Calculated properties

PBE predicts that Cd3F2Br2Cl2 (Fmmm) (+1% uniaxial strain along [001], other dimensions held) has a mean distance to the nearest neighbour of 2.410 Å, a shortest distance from F to its first shell of neighbours of 2.155 Å and a longest distance from F to its first shell of neighbours of 2.155 Å. PBEsol gives W2MoSi6 (C222, no. 21) (+2.4% biaxial strain in the (100) plane) a lattice constant a of 4.524 Å, a lattice constant b of 8.124 Å, a lattice constant c of 6.752 Å, a density of 8.461 g/cm³, a mean distance to the nearest neighbour of 2.599 Å and a shortest distance from Si to its first shell of neighbours of 2.593 Å. PET-MAD-S 1.6 (machine-learned potential) predicts that RbPbI2Br (Pmmm, no. 47) (at 8 GPa) has a volume of 34.0 Å³/atom. PBEsol predicts that TaNb3O8 (Pmmm) (+1.5% biaxial strain in the (001) plane) has a density of states within about 0.4 eV of the Fermi level of 0.492 states/eV per atom, an energy relative to the unstrained cell of 8.854 meV/atom and a mean in-plane stress, positive in tension of 8.246 GPa. PBEsol predicts that Fe2PdNi (P3m1, no. 156) (at 15 GPa) has a change in volume of -11.42 %. WC gives BaPtBi (P-6m2) (at 2 GPa) a density of states within about 0.2 eV of the Fermi level of 0.645 states/eV per atom and a mean Fermi velocity of 4.228 10⁵ m/s. PET-OMat-S (machine-learned potential) predicts that Nb5C6 (P6_3/mcm, no. 193) has a formation energy of -0.09 eV/atom. r²SCAN+D3(BJ)-ATM gives Cs3Sb (Fm-3m) (at 2 GPa) a static dielectric constant of 13.5. PET-OMAD-S (machine-learned potential) predicts that AuBiS2 (P3m1) has a volume of 26.2 Å³/atom. PBE+U predicts that SrNi2B2O7 (C2) has a largest spin moment on one atom of 2.060 μB. PET-OMAD-S+D3(BJ) (machine-learned potential) gives Zn7S5Se2 (I-4m2) a volume of 19.5 Å³/atom. PBE gives HfTa2Nb3C6 (Cm) (+3% biaxial strain in the (100) plane) a density of states within about 0.4 eV of the Fermi level of 0.331 states/eV per atom. PBE predicts that VRuSi (F-43m, no. 216) has a density of states within about 0.2 eV of the Fermi level of 1.536 states/eV per atom and a mean Fermi velocity of 2.234 10⁵ m/s. PBE predicts that gamma-LiAlO2 (-0.5% biaxial strain in the (001) plane) has a hole mass (harmonic mean over directions) of 2.485 m_e. LDA predicts that an atomically thin sheet of PbTiBr6 (+0.8% uniaxial strain along a shortest lattice vector) has a mean distance to the nearest neighbour of 2.542 Å, a height between the outermost atoms of 2.952 Å, a shortest distance from Ti to its first shell of neighbours of 2.486 Å, a longest distance from Ti to its first shell of neighbours of 2.491 Å and a transverse strain in the plane of -0.572 %. rev-vdW-DF2 predicts that WReSe2Te2 (P3m1, no. 156) has a density of 9.539 g/cm³, a mean distance to the nearest neighbour of 2.603 Å, a lattice constant a of 3.409 Å, a lattice constant c of 13.55 Å and a mean distance from the Re site to its 6 nearest neighbours of 2.630 Å.